Calculated properties

V_O–S complex near the a-Al<sub>2</sub>O<sub>3</sub>/a-InGaZn<sub>4</sub>O<sub>7</sub> interface, 0.1 Å into the amorphous Al2O3 from interface 1 by HISS (remark: one site in one model; shallow levels aren't counted; the defect moves or rebonds away from this site; includes a wider rearrangement of the stack; a charge that is stable in HSE06 wasn't tried in r2SCAN; its depth differs with its charge) -> stable charge with the Fermi level at the VBM of amorphous InGaZn4O7 4 e, stable charge with the Fermi level at the CBM of amorphous InGaZn4O7 0.00 e
Ga_Hf near the a-HfO<sub>2</sub>/a-InGaZn<sub>4</sub>O<sub>7</sub> interface, 6.1 Å into the amorphous HfO2 from interface 1, at a site bonded to 7 O by HISS (remark: one site in one model; shallow levels aren't counted; includes a wider rearrangement of the stack) -> stable charge with the Fermi level at the VBM of amorphous InGaZn4O7 1 e, stable charge with the Fermi level at the CBM of amorphous InGaZn4O7 -1 e